[AM05] rhombohedral CaMgSe2 (R-3m, rhombohedral): energy of formation = -1.7 eV/atom
[HSE] tetragonal AuLaSi (I-4m2, tetragonal) (remark: doubtful: it includes the strain energy of another functional's geometry): energy of formation = -0.9 eV/atom
[GGA-PBEsol] monoclinic NbO6Pb2Y (C2/m, monoclinic): energy of formation = -2.3 eV/atom
[BEEF-vdW] monoclinic SSeSi (P21/c, monoclinic): energy of formation = -0.6 eV/atom
[DFT-LDA] monoclinic Si3TaTi2 (P2/m, monoclinic) (remark: doubtful: it includes the strain energy of another functional's geometry): energy of formation = -0.5 eV/atom
[GGA-PBEsol] tetragonal BiO5Ta (P4/n, tetragonal): energy of formation = -1.7 eV/atom
[GGA-PBEsol] ScTi2Ga4 (I4/mmm): energy of formation = -0.6 eV/atom
[r²SCAN] tetragonal Al2CuHf (P4/mmm, tetragonal): energy of formation = -0.4 eV/atom
[optB86b-vdW] Pt7Zn (Fm-3m): energy of formation = -0.2 eV/atom
[DFT-LDA] orthorhombic Ru3TaW (Cmcm, orthorhombic): energy of formation = 0.0 eV/atom
[r²SCAN] cubic Ga7Zr (Fm-3m, cubic): energy of formation = -0.1 eV/atom
[r²SCAN] tetragonal Ga4P3Sb (I-42m, tetragonal): energy of formation = -0.4 eV/atom
[rVV10] monoclinic Se2Te2VZr (P2/m, monoclinic): energy of formation = -0.7 eV/atom
[PET-OMAD-S (machine-learned potential)] CsRbMg2As2 (P4mm): energy of formation = -0.7 eV/atom
[r²SCAN] trigonal AlAs4Ga3 (P3m1, trigonal): energy of formation = -0.5 eV/atom
[GGA-PBEsol] rhombohedral Hg2PbTe4Zn (R3m, rhombohedral): energy of formation = -0.2 eV/atom